Computed values

## HfZrO4 (space group Pc), Y on Hf's site next to interstitial H, polar orthorhombic phase, Hf and Zr in alternate (001) planes, charge +1, spin 1/2, about C1 symmetry, nucleus: Zr with 7 O at 2.09 to 2.27 Å, 2.11 Å from the atom with the most spin
DD-PBE0 on HSE06 geometries results
e²qQ/h (⁹¹Zr): -19.8 MHz
N↑ − N↓ in the atom's Voronoi cell: -0.009 electrons

## m-ZrO2, pair made of a germanium-on-zirconium substitution and a hafnium-on-zirconium substitution, charge -1, spin 1/2, about C1 symmetry, nucleus: Zr with 7 O at 2.04 to 2.28 Å, 3.65 Å from the atom with the most spin
PBEsol on HSE06 geometries results
remark: this charge is never the stable one
e²qQ/h (⁹¹Zr): -21.0 MHz
N↑ − N↓ in the atom's Voronoi cell: 0.014 electrons

## AlN, pair made of a zirconium-on-aluminum substitution and a hydrogen interstitial, charge -1, spin 1/2, about Cs symmetry, nucleus: Zr with 1 H at 1.85 Å and 5 N at 2.09 to 2.81 Å, part of the defect and with the most spin
DD-PBE0 on HSE06 geometries results
remark: not checked against measurements
e²qQ/h (⁹¹Zr): 63.3 MHz

## A-type La2O3, pair made of a silicon-on-lanthanum substitution and a zirconium-on-lanthanum substitution, charge +1, spin 1/2, about Cs symmetry, nucleus: Zr with 5 O at 2.04 to 2.45 Å and 1 Si at 3.09 Å, part of the defect and with the most spin
PBEsol on HSE06 geometries results
remark: not checked against measurements; this charge is never the stable one
e²qQ/h (⁹¹Zr): -70.3 MHz

## alpha-quartz SiO2 (space group P3_221), pair made of a sulfur-on-oxygen substitution and a zirconium-on-silicon substitution, charge +3, spin 1/2, about C1 symmetry, nucleus: Zr with 6 O at 1.88 to 2.63 Å, part of the defect, 3.82 Å from the atom with the most spin
r2SCAN on HSE06 geometries results
e²qQ/h (⁹¹Zr): -56.3 MHz
N↑ − N↓ in the atom's Voronoi cell: 0.003 electrons

## ZrSiO4 (space group I41/amd), N on O's site next to N on O's site, charge -1, spin 1/2, about C1 symmetry, nucleus: Zr with 7 O at 2.13 to 2.30 Å and 1 N at 2.16 Å, 2.16 Å from the atom with the most spin
DD-PBE0 on HSE06 geometries results
remark: this charge is never the stable one; the sign means little, as η is near 1
e²qQ/h (⁹¹Zr): -28.7 MHz

## HfO2 (space group Pca21), Zr on Hf's site next to a vacancy of O, charge -1, spin 1/2, on the O site with 4 Hf at a mean 2.18 Å, about C1 symmetry, nucleus: Zr with 6 O at 2.10 to 2.42 Å, part of the defect and with the most spin
PBEsol on HSE06 geometries results
remark: not checked against measurements; the electron may be partly the host's own; the sign means little, as η is near 1
e²qQ/h (⁹¹Zr): 17.1 MHz